{"compound": "PdTe2", "space_group": "Pa-3", "system": "(001) surface, 13.3 Å film", "method": "PBE", "electron work function [eV]": 4.55}
{"compound": "Mg1 Pb1 (100)", "space_group": "Pmma", "system": "slab thickness = 10.7 Å", "method": "PBEsol", "electron work function [eV]": 3.79}